Simulation summary

According to ωB97X-D3(BJ), gaseous TaCl4(OAc)⁻ (doublet, anion of: (acetato)tetrachlorotantalum) has a zero-point energy of 1.539 eV.

At the ωB97X-D3(BJ) level, gaseous Te(vinyl)2⁻ (doublet, anion of: divinyltellurium) (remark: the ion is at best metastable) shows a zero-point energy of 2.175 eV.

According to ωB97X-D3(BJ), gaseous SiH(SiH3)2⁻ (singlet, anion of: hydridobis(silyl)silicon) has a zero-point energy of 1.543 eV.

According to ωB97X-D3(BJ), gaseous NEt⁺ (doublet, rearranged, cation of: ethylnitrene) has a zero-point energy of 1.790 eV, a lowest harmonic frequency of 131 cm-1 and a maximum harmonic vibrational wavenumber of 3182 cm-1.

At the ωB97X-D3(BJ) level, gaseous AlCl2(OiPr)⁻ (doublet, anion of: dichloro(isopropoxo)aluminium) shows a zero-point energy of 2.752 eV.

According to ωB97X-D3(BJ), gaseous Si(SiH3)F (name: fluoro(silyl)silicon) has a zero-point energy of 0.727 eV, a lowest harmonic frequency of 48 cm-1 and a maximum harmonic vibrational wavenumber of 2229 cm-1.

According to ωB97X-D3(BJ), gaseous Ba(OH) (name: hydroxobarium) has a zero-point energy of 0.325 eV.

At the ωB97X-D3(BJ) level, gaseous C6HF5 (name: pentafluorobenzene) shows a zero-point energy of 1.653 eV.

At the ωB97X-D3(BJ) level, gaseous W(CO)4(PF3) (name: tetracarbonyl(trifluorophosphine)tungsten) shows a zero-point energy of 1.198 eV.

At the ωB97X-D3(BJ) level, gaseous V(O)H3⁺ (doublet, rearranged, cation of: trihydridooxovanadium) (remark: lacks the spin-orbit correction) shows a zero-point energy of 0.732 eV, a lowest harmonic frequency of 159 cm-1 and a maximum harmonic vibrational wavenumber of 3969 cm-1.

According to ωB97X-D3(BJ), gaseous In(vinyl)2 (name: divinylindium) has a zero-point energy of 2.256 eV.

According to ωB97X-D3(BJ), gaseous MoO2(OEt)⁻ (singlet, anion of: ethoxodioxomolybdenum) has a zero-point energy of 2.058 eV.

At the ωB97X-D3(BJ) level, gaseous TeMe(vinyl) (name: methyl(vinyl)tellurium) shows a zero-point energy of 2.165 eV.

At the ωB97X-D3(BJ) level, gaseous Ir(NMe2)3⁻ (doublet, anion of: tris(dimethylamido)iridium) shows a zero-point energy of 6.615 eV.

At the ωB97X-D3(BJ) level, gaseous HfF4(NCMe)⁺ (doublet, rearranged, cation of: (acetonitrile)tetrafluorohafnium) shows a zero-point energy of 1.529 eV.

According to ωB97X-D3(BJ), gaseous IrS (name: iridium monosulfide) has a zero-point energy of 0.035 eV and a harmonic vibrational frequency of 566 cm-1.

According to ωB97X-D3(BJ), gaseous Bi(vinyl)2⁺ (singlet, cation of: divinylbismuth) has a zero-point energy of 2.291 eV.

According to ωB97X-D3(BJ), gaseous Hf(NMe2)4⁺ (doublet, cation of: tetrakis(dimethylamido)hafnium (TDMAH)) has a zero-point energy of 8.916 eV.

According to ωB97X-D3(BJ), gaseous HfOCl2⁺ (doublet, cation of: dichlorooxohafnium) has a zero-point energy of 0.119 eV.

According to ωB97X-D3(BJ), gaseous RuMe3 (name: trimethylruthenium) has a zero-point energy of 2.905 eV.

According to ωB97X-D3(BJ), gaseous GeCl2(NCMe)⁺ (doublet, cation of: (acetonitrile)dichlorogermanium) has a zero-point energy of 1.365 eV.

At the ωB97X-D3(BJ) level, gaseous SnH3(NMe2) (name: (dimethylamido)trihydridotin) shows a zero-point energy of 2.792 eV.

At the ωB97X-D3(BJ) level, gaseous CFI3⁻ (doublet, anion of: fluorotriiodomethane) shows a zero-point energy of 0.176 eV, a lowest harmonic frequency of 19 cm-1 and a maximum harmonic vibrational wavenumber of 1048 cm-1.

According to ωB97X-D3(BJ), gaseous Mn(CO)5 (name: pentacarbonylmanganese) has a zero-point energy of 1.160 eV.

According to ωB97X-D3(BJ), gaseous SiH2(C2H4)⁺ (doublet, cation of: (ethylene)dihydridosilicon) has a zero-point energy of 1.889 eV.

According to ωB97X-D3(BJ), gaseous AsEt (name: ethylarsenic) has a zero-point energy of 1.773 eV, a lowest harmonic frequency of 224 cm-1 and a maximum harmonic vibrational wavenumber of 3136 cm-1.

According to ωB97X-D3(BJ), gaseous SnMe(NH2)⁺ (doublet, cation of: amido(methyl)tin) has a zero-point energy of 1.647 eV, a lowest harmonic frequency of 39 cm-1 and a maximum harmonic vibrational wavenumber of 3678 cm-1.

According to ωB97X-D3(BJ), gaseous NbF4(NHMe)⁻ (doublet, anion of: tetrafluoro(methylamido)niobium) has a zero-point energy of 1.679 eV.

At the ωB97X-D3(BJ) level, gaseous HfCp2Cl (name: chlorobis(cyclopentadienyl)hafnium) shows a zero-point energy of 4.658 eV.

According to ωB97X-D3(BJ), gaseous IrCp(NH3)⁻ (doublet, rearranged, anion of: ammine(cyclopentadienyl)iridium) has a zero-point energy of 3.248 eV.

According to ωB97X-D3(BJ), gaseous HfCl2(OMe)⁺ (singlet, cation of: dichloro(methoxo)hafnium) has a zero-point energy of 1.217 eV, a lowest harmonic frequency of 48 cm-1 and a maximum harmonic vibrational wavenumber of 3195 cm-1.

According to ωB97X-D3(BJ), gaseous NbCl5(CO) (name: carbonylpentachloroniobium) has a zero-point energy of 0.396 eV, a lowest harmonic frequency of 66 cm-1 and a maximum harmonic vibrational wavenumber of 2307 cm-1.